DFT results

GGA-PBE gives the (11-20) surface of SrMg2Bi2 in P-3m1 (9.7 Å film) a specific surface energy of 0.48 J/m^2.
PW91 predicts that the (110) facet of titanium tantalum oxide TiTaO4 in I41md, #109 (7.1 Å film) (remark: doubtful: it includes the strain energy of another functional's geometry) has a specific surface energy of 0.91 J/m^2.
GGA-PBE predicts that the (100) facet of CuBiOTe in P4/nmm, #129 (8.0 Å film) (remark: doubtful: it includes the strain energy of another functional's geometry) has a specific surface energy of 0.30 J/m^2.
WC predicts that the (110) surface of B11 TiAg in P4/nmm (6.1 Å film) (remark: doubtful: it includes the strain energy of another functional's geometry) has a specific surface energy of 1.82 J/m^2.